## ScInAl4N6 [Cm]
GGA-PBE results
remark: doubtful
reciprocal of the direction-averaged inverse hole effective mass: 1.338 m_e

## SnGeO2, nanosheet
WC results
remark: doubtful
reciprocal of the direction-averaged inverse hole effective mass: 3.947 m_e

## GeSi2N4 [Pm]
GGA-PBE results
reciprocal of the direction-averaged inverse hole effective mass: 1.204 m_e

## LaYAl2O6 [I-42m]
GGA-PBEsol results
reciprocal of the direction-averaged inverse hole effective mass: 1.054 m_e

## fluorite TiO2 [Fm-3m]
RPBE results
reciprocal of the direction-averaged inverse hole effective mass: 0.574 m_e
expt.: TiO2 (anatase, I41/amd): hole mass 0.8 m_e (298 K)

## Ge3Si3N8 [Pm], biaxially strained by -3% in the (001) plane
GGA-PBE results
remark: doubtful
reciprocal of the direction-averaged inverse hole effective mass: 5.650 m_e

## Ge4SSe3 [Pm], -2.4% biaxial strain in the (001) plane
DFT-LDA results
remark: doubtful: the gap is so narrow that the bands may be inverted
reciprocal of the direction-averaged inverse hole effective mass: 0.293 m_e

## In3GaSe3S, nanosheet, in-plane ε_xx = ε_yy = +1.2%
revPBE+D3(BJ) results
remark: doubtful
reciprocal of the direction-averaged inverse hole effective mass: 5.193 m_e

## Sc4GaN5 [R3m]
GGA-PBEsol results
reciprocal of the direction-averaged inverse hole effective mass: 2.181 m_e

## BaSrZrTiO6 [Pmm2], uniaxial strain ∥ [001]: -2.4%, transverse dimensions constant
LAK results
reciprocal of the direction-averaged inverse hole effective mass: 1.369 m_e

## NaMg4LaSb4 [P2/m]
PBEsol+D3(BJ) results
reciprocal of the direction-averaged inverse hole effective mass: 0.244 m_e

## gallium niobate [I-4m2]
GGA-PBE results
reciprocal of the direction-averaged inverse hole effective mass: 1.311 m_e

## Sr3HfTi2O9 [P4/mmm], uniaxial [001] strain of -2.4%
r²SCAN results
remark: doubtful
reciprocal of the direction-averaged inverse hole effective mass: 1.242 m_e

## rhombohedral barium titanate, uniaxial [0001] strain of -3%
GGA-PBEsol results
reciprocal of the direction-averaged inverse hole effective mass: 1.151 m_e
total energy per atom referenced to zero strain: 10.10 meV/atom
σ (uniaxial, tension positive): -8.315 GPa

## Zn7S4Se3 [R3m]
GGA-PBEsol results
reciprocal of the direction-averaged inverse hole effective mass: 0.365 m_e

## zinc-blende ZnS [F-43m], uniaxial [001] strain of +1.6%
SCAN results
reciprocal of the direction-averaged inverse hole effective mass: 0.392 m_e
expt.: unstrained ZnS (zincblende, F-43m): hole mass 0.59 m_e (300 K)